rhombohedral Au3Rb3Sb2 (R-3m) (uniaxial strain ε = -0.75% along [0001]) was studied in GGA-PBE (remark: doubtful), where its m_e* equals 0.38 m0.
Within GLLB-SC, PbCa2F6 (P-3m1) is found to have a m_e* of 1.15 m0.
Within GGA-PBEsol, monoclinic Zn3S2Se (Cm) is found to have a m_e* of 0.15 m0.
trigonal ordered Ge0.25Si0.75O2 (P3) (pressure: 1.5 GPa) was studied in GGA-PBEsol, where its m_e* equals 0.61 m0.
trigonal ordered Hg0.5Zn0.5S (P3m1) was studied in PBE+D3(BJ), where its m_e* equals 0.08 m0.
tetragonal Zr2SrBaO6 (P4/mmm) was studied in BLYP, where its m_e* equals 0.54 m0.
Within GGA-PBEsol, orthorhombic NdOBr (Cmme) (uniaxial strain ε = -0.75% along [100]) (remark: doubtful: the gap is so narrow that the bands may be inverted) is found to have a m_e* of 4.86 m0.
Within PBE+D3(BJ), trigonal SnTeSeO8 (P3m1) is found to have a m_e* of 0.35 m0.
Within r²SCAN, MgCdGa2Al2O8 (Imm2) (-2% uniaxial strain along [100]) is found to have a m_e* of 0.31 m0.
AuLi2Cl3 (Cmcm) was studied in revPBE+D3, where its m_e* equals 0.69 m0.
Within GGA-PBEsol, cubic TiBaO3 (+1.5% (001) biaxial strain) is found to have a m_e* of 0.58 m0. Experimentally, TiBaO3 (P4mm) has an electron mass of 6.5 m_e (n-type).
Within r²SCAN, In2GaAlO6 (Cm) is found to have a m_e* of 0.24 m0.
cubic In3SrNaP4 (P-43m) was studied in PBE+D3(BJ), where its m_e* equals 0.05 m0.
Within GGA-PBE, trigonal InSc2Y3N6 (P3m1) (-1% (0001) biaxial strain) is found to have a m_e* of 0.30 m0.
Within revPBE, tetragonal InSc2YN4 (I4/mmm) is found to have a m_e* of 0.34 m0.
Within LDA, orthorhombic ZrSi2O6 (C222) (+2.4% (001) biaxial strain) is found to have a m_e* of 0.62 m0.
Within GGA-PBEsol, trigonal AlGa2N3 (P3m1) (uniaxial strain ε = -3% along [11-20]) is found to have a m_e* of 0.23 m0.
24R-SiC (ε_biax = -1.5% in the (0001) plane, all other strains zero) was studied in GGA-PBEsol, where its m_e* equals 0.47 m0. Experiment gives unstrained SiC (phase not stated) an electron mass of 0.6 m_e.
Within LDA, tetragonal ordered Sn0.5Ge0.5O (P4/nmm) (+0.8% (001) biaxial strain) is found to have a m_e* of 0.24 m0.
Within GGA-PBE, monoclinic SnHfTe2Se2 (C2) is found to have a m_e* of 0.59 m0.
Within GGA-PBEsol, rhombohedral ZnCdSi2O6 (R3) is found to have a m_e* of 0.31 m0.
orthorhombic Al2ScInSb4 (Pmm2) was studied in revPBE, where its m_e* equals 0.20 m0.
orthorhombic ZrHfSrBaO6 (Pmmm) was studied in GGA-PBE, where its m_e* equals 0.51 m0.
Within LDA (VWN), P-AuBr is found to have a m_e* of 0.70 m0.
normal spinel Ga2CoO4 (cell parameters taken from MnGa2O4) was studied in vdW-DF-cx (remark: doubtful), where its m_e* equals 0.37 m0.
Within r²SCAN, RbMgScN2 (P-4m2) is found to have a m_e* of 0.41 m0.
Within LDA, Zr3S2Se4 (P-3m1) (remark: doubtful: the gap is so narrow that the bands may be inverted) is found to have a m_e* of 0.46 m0.
Ge4S3Se5 (C2) (-1% biaxial strain in the (001) plane) was studied in LDA, where its m_e* equals 0.45 m0.
Within BLYP, beta-Ge3N4 (P63/m) is found to have a m_e* of 0.22 m0.
rhombohedral InLiNCl (R3m) was studied in optB88-vdW, where its m_e* equals 0.16 m0.
tetragonal Zr2LaNaO6 (P4/mmm) (pressure: 8 GPa) was studied in r²SCAN, where its m_e* equals 0.61 m0.
Within PW91, rock-salt AgBr (Fm-3m) (-0.5% (111) biaxial strain) is found to have a m_e* of 0.19 m0. When unstrained AgBr (rocksalt, Fm-3m) is measured, the electron mass is 0.288 m_e (polaron mass, cyclotron resonance).